First-principles data

crystal	system	method	remark	0 K thermochemical limit for the reaction [eV]
gas-phase dissociative ionization e⁻ + Zr(OMe)4(CO) → Zr(OMe)3(CO) + OCH3⁺ (rearranged) + 2 e⁻	-	B2GP-PLYP-D3(BJ)//ωB97X-D3(BJ)	not checked against measurements	11.64
O-loss channel forming V(NH2)⁻ in DEA to gaseous VO(NH2)	-	r²SCAN-D4//ωB97X-D3(BJ)	not checked against measurements	5.96
the gas-phase dissociative ionization e⁻ + BMe(OH)2 → B(OH)2⁺ + CH3 + 2 e⁻	-	CCSD(T)//ωB97X-D3(BJ)	not checked against measurements	11.29
electron-impact cracking of HfCl4(OH2) gas to HfCl3(OH2)⁺ + Cl + 2e⁻	-	ωB97M-V//ωB97X-D3(BJ)	not checked against measurements	11.23
the gas-phase dissociative electron attachment e⁻ + PbH3 → PbH2 + H⁻	-	B2GP-PLYP-D3(BJ)//ωB97X-D3(BJ)	not checked against measurements	0.70
gas-phase dissociative electron attachment e⁻ + WO2(NMe2)2 → WO2(NMe2)⁻ + NMe2	-	r²SCAN-D4//ωB97X-D3(BJ)	not checked against measurements	2.16
gas-phase dissociative ionization e⁻ + TiCp2Me2 → TiCp2Me + CH3⁺ + 2 e⁻	-	PBE0-D3(BJ)//ωB97X-D3(BJ)	not checked against measurements	11.63
gas-phase dissociative ionization e⁻ + BH(NMe2)2 → B(NMe2)2 + H⁺ + 2 e⁻	-	CCSD(T)//ωB97X-D3(BJ)	not checked against measurements	18.11
the gas-phase ion-pair formation e⁻ + C2F3Cl → CFCl⁺ + CF2⁻ + e⁻	parent molecule: chlorotrifluoroethylene	ωB97M-V//ωB97X-D3(BJ)	not checked against measurements	13.40
gas-phase negative ion formation via e⁻ + TaOCl3 → TaCl3 + O⁻	-	B2GP-PLYP-D3(BJ)//ωB97X-D3(BJ)	not checked against measurements; a ground state's spin is unsure	6.95
gas-phase negative ion formation via e⁻ + IrFCl2 → IrCl2 + F⁻	-	ωB97M-V//ωB97X-D3(BJ)	not checked against measurements	-0.21
the gas-phase dissociative ionization e⁻ + MoCl5(NMe3) → MoCl5 + NMe3⁺ + 2 e⁻	-	ωB97M-V//ωB97X-D3(BJ)	not checked against measurements	8.62
electron-impact cracking of CoBr3 gas to CoBr2⁺ + Br + 2e⁻	-	r²SCAN-D4//ωB97X-D3(BJ)	not checked against measurements; a ground state's spin is unsure	11.63
the gas-phase dissociative ionization e⁻ + MoCl2(PMe3)2 → MoCl(PMe3)2⁺ + Cl + 2 e⁻	-	r²SCAN-D4//ωB97X-D3(BJ)	not checked against measurements; a ground state's spin is unsure	9.69
gas-phase dissociative ionization e⁻ + GeCl2(py) → GeCl2⁺ + pyridine + 2 e⁻	py: pyridine	ωB97M-V//ωB97X-D3(BJ)	not checked against measurements	11.09
gas-phase dissociative electron attachment e⁻ + BMe2Br → BMe2 + Br⁻	-	CCSD(T)//ωB97X-D3(BJ)	not checked against measurements	1.28
the gas-phase dissociative ionization e⁻ + LuBr → Lu⁺ + Br + 2 e⁻	-	ωB97M-V//ωB97X-D3(BJ)	not checked against measurements; includes a large, rough spin-orbit shift	10.12
SH-loss channel giving rearranged [Hf(SH)3]⁻ in gas-phase DEA to Hf(SH)4	-	ωB97M-V//ωB97X-D3(BJ)	not checked against measurements	0.59
the gas-phase dissociative ionization e⁻ + Sn(allyl)Cl3 → SnCl3⁺ + allyl + 2 e⁻	-	ωB97M-V//ωB97X-D3(BJ)	not checked against measurements	10.91
the gas-phase dissociative ionization e⁻ + TiF4(CO) → TiF4⁺ + CO + 2 e⁻	-	r²SCAN-D4//ωB97X-D3(BJ)	not checked against measurements	14.46
dissociative ionization of gaseous GaCl2(PH3) to GaCl2⁺ + PH3 + 2e⁻ by electron impact	-	ωB97M-V//ωB97X-D3(BJ)	not checked against measurements	8.53
gas-phase EI fragmentation pathway SiH2I2 + e⁻ → SiHI2 + H⁺ + 2e⁻	-	PBE0-D3(BJ)//ωB97X-D3(BJ)	not checked against measurements	17.11
electron-impact ion-pair formation from gas-phase MoO2F giving MoO2⁺ and F⁻	-	r²SCAN-D4//ωB97X-D3(BJ)	not checked against measurements	11.30
dissociative electron attachment to gas-phase SnO(OH) forming OH⁻ and SnO	-	B2GP-PLYP-D3(BJ)//ωB97X-D3(BJ)	not checked against measurements	-0.07